According to PBE, Mg2LaNi9 (R-3m) has a cell volume per atom of 13.7 Å^3/atom.
According to r2SCAN, HgZnSe2 (P3m1) (+0.5% biaxial strain in the (0001) plane) has an elastic strain energy of 0.326 meV atom⁻¹ and an average in-plane stress (tensile positive) of 0.458 GPa.
According to WC, Cd2HgTe3 (Imm2) has a G_Hill of 12.23 GPa, a Young's modulus (Voigt–Reuss–Hill average) of 33.68 GPa, a Hill-averaged Poisson ratio of 0.377, a vL (polycrystal) of 3.063 km s⁻¹ and a transverse acoustic velocity vT in polycrystalline form of 1.359 km s⁻¹.
According to PBEsol, AgTlI2 (I4/mcm) (-0.5% (001) biaxial strain) has a unit-cell parameter a of 8.165 Å, a length of lattice vector c of 7.609 Å, a volumetric mass density of 7.412 g/cc, a mean nearest-neighbour (NN) spacing of 3.007 Å, a d_min(I–first shell) of 2.826 Å and a distance from iodine to the furthest atom in its first coordination sphere of 2.826 Å. As measured, unstrained AgTlI2 (tetragonal, I4/mcm) has a = 8.34, c = 7.66 Å (powder).